Calculated properties

## Na4HgP2 (#166), V_P defect
DD-RSH-CAM results
transition level above valence band (+1/0): 1.58 eV
transition level below conduction band (+1/0): 0.54 eV
transition level above valence band (0/-1): 2.04 eV
transition level below conduction band (0/-1): 0.07 eV

## rhombohedral perovskite lanthanum aluminate, Hf_Al-Ca_La associate
PBE0 results
transition level above valence band (+1/0): 0.55 eV

## dibarium silicide (Ba2Si) (#62), C_Si defect
HSE06 results
remark: further charges may be stable
transition level above valence band (+2/+1): 0.03 eV
transition level below conduction band (+2/+1): 0.27 eV

## Y3ScO6 (R-3), interstitial O
HSE06 results
transition level above valence band (+2/+1): 0.16 eV
transition level below conduction band (+2/+1): 6.03 eV
transition level above valence band (+1/0): 0.85 eV
transition level below conduction band (+1/0): 5.34 eV
transition level above valence band (0/-2): 2.53 eV
transition level below conduction band (0/-2): 3.66 eV

## Y2ScN3 (#164), Mn_Sc defect
HSE06 results
transition level above valence band (+1/0): 0.37 eV
transition level below conduction band (+1/0): 0.63 eV
transition level above valence band (0/-1): 0.73 eV
transition level below conduction band (0/-1): 0.26 eV

## Ca2HfZrO6 (#14), Nb_Zr defect
r²SCAN with HSE06 band edges results
remark: further charges may be stable
transition level above valence band (+1/0): 4.54 eV
transition level below conduction band (+1/0): 1.31 eV
transition level above valence band (0/-1): 4.99 eV
transition level below conduction band (0/-1): 0.87 eV
transition level above valence band (-1/-2): 5.56 eV
transition level below conduction band (-1/-2): 0.30 eV

## AlSiP (#156), H_i defect
HSE06 results
transition level above valence band (+1/-1): 1.16 eV
transition level below conduction band (+1/-1): 0.49 eV

## wurtzite boron phosphide, O_P defect
DD-RSH-CAM results
transition level above valence band (0/-1): 1.55 eV
transition level below conduction band (0/-1): 0.19 eV

## NASICON-type rubidium zirconium phosphate, Nb_Zr defect
r²SCAN with HSE06 band edges results
transition level above valence band (+1/0): 3.97 eV
transition level below conduction band (+1/0): 2.35 eV
transition level above valence band (0/-1): 5.02 eV
transition level below conduction band (0/-1): 1.30 eV
transition level above valence band (-1/-2): 6.27 eV
transition level below conduction band (-1/-2): 0.06 eV

## La6WO12 (#148), W_i defect
r²SCAN with HSE06 band edges results
remark: further charges may be stable
transition level above valence band (+3/+2): 3.31 eV
transition level below conduction band (+3/+2): 1.26 eV
transition level above valence band (+2/+1): 3.42 eV
transition level below conduction band (+2/+1): 1.15 eV
transition level above valence band (+1/0): 4.04 eV
transition level below conduction band (+1/0): 0.53 eV

## Mg2SnSiP4 (I-4), Mg on Sn's site
HSE06 results
remark: further charges may be stable
transition level above valence band (-1/-2): 0.88 eV
transition level below conduction band (-1/-2): 1.46 eV

## K2Ag4S3 (#12), H_i defect
DD-RSH-CAM results
transition level above valence band (+1/-1): 1.15 eV
transition level below conduction band (+1/-1): 0.14 eV

## Sr2ScGaS5 (#36), V_Sr defect, 4a position with (x, y, z) = (0, 0.12, 0)
HSE06 results
remark: further charges may be stable
transition level above valence band (+2/0): 0.64 eV

## ordered Mg0.5Zn0.5Se (#31), Mg_i defect
HSE06 results
transition level above valence band (+2/0): 2.05 eV
transition level below conduction band (+2/0): 0.95 eV

## In40O60 glass, Ni_i defect, mean across sites
HSE06 results
remark: this method failed its lab check; a learned potential made the glass; the carrier often lies away from the defect
transition level above valence band (+4/+3): 0.35 eV
transition level below conduction band (+4/+3): 1.77 eV
transition level above valence band (+4/+2): 0.59 eV
transition level below conduction band (+4/+2): 1.53 eV

## orthorhombic dicalcium germanide, V_Ge defect
DD-RSH-CAM results
remark: further charges may be stable
transition level above valence band (+2/+1): 0.45 eV
transition level below conduction band (+2/+1): 0.24 eV
transition level above valence band (+1/0): 0.66 eV
transition level below conduction band (+1/0): 0.03 eV

## BaHf2O5 (#12), Mn_Hf defect, lattice site 4i, frac. coords [0.46, 0, 0.29]
r²SCAN with HSE06 band edges results
remark: further charges may be stable
transition level above valence band (+2/+1): 0.57 eV
transition level below conduction band (+2/+1): 4.54 eV
transition level above valence band (+1/0): 1.02 eV
transition level below conduction band (+1/0): 4.09 eV
transition level above valence band (0/-1): 2.12 eV
transition level below conduction band (0/-1): 2.99 eV

## Zn4P6N12S (#217), S_Zn defect
r²SCAN with HSE06 band edges results
transition level above valence band (+3/+2): 0.13 eV

## GaAl2N3 (Cm), interstitial Al
HSE06 results
remark: further charges may be stable
transition level above valence band (+3/+1): 2.70 eV
transition level below conduction band (+3/+1): 1.98 eV

## B-tantalum pentoxide, vanadium substitutional on Ta
DD-RSH-CAM results
transition level above valence band (0/-1): 2.27 eV
transition level below conduction band (0/-1): 3.45 eV
transition level above valence band (-1/-2): 3.35 eV
transition level below conduction band (-1/-2): 2.37 eV

## hexagonal antiperovskite Ba3SbN (#194), V_N defect
DD-RSH-CAM results
remark: further charges may be stable
transition level above valence band (+3/+2): 0.34 eV
transition level below conduction band (+3/+2): 1.16 eV
transition level above valence band (+2/+1): 1.16 eV
transition level below conduction band (+2/+1): 0.34 eV
transition level above valence band (+1/0): 1.50 eV
transition level below conduction band (+1/0): 0.00 eV

## Li5TaO5 (#12), Ta_Li defect, lattice site 4i, frac. coords [0.29, 0, 0.15]
r²SCAN with HSE06 band edges results
remark: further charges may be stable
transition level above valence band (+2/0): 4.27 eV
transition level below conduction band (+2/0): 1.10 eV

## zinc-blende indium phosphide, P_In defect
HSE06 results
transition level above valence band (+2/+1): 0.89 eV
transition level below conduction band (+2/+1): 0.52 eV
transition level above valence band (+1/0): 1.09 eV
transition level below conduction band (+1/0): 0.32 eV

## antifluorite sodium selenide (#225), vanadium substitutional on Na
DD-RSH-CAM results
transition level above valence band (+2/+1): 1.14 eV
transition level below conduction band (+2/+1): 3.15 eV
transition level above valence band (+1/0): 4.26 eV
transition level below conduction band (+1/0): 0.04 eV